When ZnCd2Al3Bi3S3 (Cm) is calculated with SevenNet-0 (machine-learned potential), the polycrystalline shear modulus in the Voigt-Reuss-Hill approximation is 11.34 GPa, the Young's modulus E in the Hill approximation is 30.91 GPa, the Hill-averaged Poisson ratio is 0.362, the vL (polycrystal) is 3.157 km s⁻¹, the polycrystalline shear wave velocity is 1.466 km s⁻¹ and the Debye temperature ΘD from the average sound velocity is 160.6 K.

We ran PBEsol on Ca4TeSI2 (P2/m) (on the lattice of Ba4TeSI2) and found that its lowest optical-branch frequency at the BZ center (negative for an imaginary mode) is -46.79 cm⁻¹.

When Ag2CdZrS4 (I-42m) ((100) biaxial strain, ε∥ = -1.5%, ε⊥ = 0) is calculated with HSE06, the calculated min. direct gap is 2.544 eV, the E_strain is 4.042 meV atom⁻¹ and the ⟨σ∥⟩ (tension positive) is -1.788 GPa.

We ran HSE06 on BaSr2CaSe4 (P2/m) (uniaxially strained by -2% along [100]) and found that its lowest optical-branch frequency at the BZ center (negative for an imaginary mode) is 63.40 cm⁻¹.

We ran N12 on CaCuZn (Imma) and found that its formation energy is -0.12 eV/atom.

We ran PBEsol on niobium diphosphide (C2/m) (uniaxially strained by +3.6% along [010]) and found that its mean atomic volume is 16.0 Å^3/atom.

We ran r²SCAN+SOC on Ta2TiW5 (Pmm2) and found that its formation energy is 0.08 eV/atom.

When Sn3SeS5 (R3) is calculated with GW (G₀W₀@r²SCAN), the calculated min. direct gap is 2.460 eV.

We ran LDA on CdZn3SnO6 (R3m) (remark: doubtful: it includes the strain energy of another functional's geometry) and found that its formation energy is -1.62 eV/atom.

We ran r²SCAN+D3(BJ) on CuYS2 (Pnma) (remark: doubtful: it includes the strain energy of another functional's geometry) and found that its formation energy is -1.62 eV/atom.

When Mg4ZnGa (P4/mmm) is calculated with SevenNet-0 (machine-learned potential), the formation energy is -0.07 eV/atom.

We ran MS-PBEl on MgMo2O4 (Fd-3m) (at 12 GPa) and found that its average DOS within approximately ±0.4 eV of the Fermi level is 0.435 states/eV per atom.

When In3GaB2As6 (P3m1) is calculated with PET-OMat-S+D3(BJ) (machine-learned potential), the mean atomic volume is 22.3 Å^3/atom.

We ran TPSS on W2ZnS4 (Fd-3m) and found that its average DOS within approximately ±0.4 eV of the Fermi level is 0.636 states/eV per atom.

When AgTlSnCl6 (P312) is calculated with r2SCAN, the one-third of the trace of the high-frequency dielectric tensor is 3.252 and the orientationally averaged refractive index in the long-wavelength limit is 1.803.

We ran PET-OMAD-S (machine-learned potential) on Y2In2GaN5 (R-3m) and found that its C44 is 62.05 GPa, its Hill-averaged Poisson ratio is 0.351, its vL (polycrystal) is 5.773 km s⁻¹, its polycrystalline shear wave velocity is 2.763 km s⁻¹ and its Debye temperature ΘD from the average sound velocity is 397.8 K.

When NbFe2In (Fm-3m) (biaxial ε∥ = +2%, (110) plane) is calculated with PBEsol, the mean atomic volume is 14.2 Å^3/atom.

When Cd2GaBiO6 (R3) is calculated with MS1, the harmonic average of the effective mass of holes over crystal directions is 1.940 m_0.

When Pb2Sn2Te3Se (Cm) is calculated with GLLB-SC, the conduction-band effective mass is 0.14 m_0.

We ran EAM (force field) on Ta2CuAl5 (P4/mmm) and found that its lowest optical-branch frequency at the BZ center (negative for an imaginary mode) is 62.00 cm⁻¹.

When MgZrO3 (R3c) is calculated with PBEsol, the formation energy is -3.17 eV/atom.

When BaSrZrPdO6 (F-43m) is calculated with LDA, the mean atomic volume is 12.8 Å^3/atom.

When Y2ScAlO6 (C2/m) is calculated with r²SCAN+D3(BJ)-ATM, the conduction-band effective mass is 0.98 m_0.

We ran PBEsol on CdHg3Te4 (Amm2) (+3.6% shear strain between [001] and [100]) and found that its lowest optical-branch frequency at the BZ center (negative for an imaginary mode) is 18.85 cm⁻¹.

When HgSbO2F (P21/m) is calculated with r²SCAN+rVV10, the calculated min. direct gap is 1.478 eV.

When ZnIn6SiN8 (P-42m) is calculated with r2SCAN, the lowest optical-branch frequency at the BZ center (negative for an imaginary mode) is 91.48 cm⁻¹, the lattice thermal conductivity (κxx + κyy + κzz)/3 at 300 K is 34.63 W m⁻¹ K⁻¹, the κph(300 K) perpendicular to the c axis is 34.92 W m⁻¹ K⁻¹, the κL along the c axis at 300 K is 34.07 W m⁻¹ K⁻¹ and the directionally averaged lattice thermal conductivity at 300 K without isotope scattering is 35.11 W m⁻¹ K⁻¹.

When Sr2OPo (P4/nmm) is calculated with r²SCAN+D3(BJ) (remark: doubtful: it includes the strain energy of another functional's geometry), the formation energy is -2.42 eV/atom.

When NaAgCdGeSe4 (I-4) (+1% uniaxial strain along [100]) is calculated with HSE06, the calculated min. direct gap is 1.825 eV, the E_strain is 0.227 meV atom⁻¹ and the uniaxial stress (tension positive) is 0.268 GPa.

We ran PBE0 on Sr4ZnCdBi4 (Cm) (biaxial ε∥ = +3.6%, (001) plane) and found that its mean atomic volume is 35.8 Å^3/atom.

We ran B1WC on ScSeF (Cmcm) and found that its calculated band gap is 2.34 eV.

We ran r2SCAN on Zr2N (P-3m1) (remark: without LO-TO splitting) and found that its ω_max(Γ) is 488 cm⁻¹.

We ran HSE06 on ZnInGaSe3Te (P1) and found that its calculated band gap is 1.95 eV.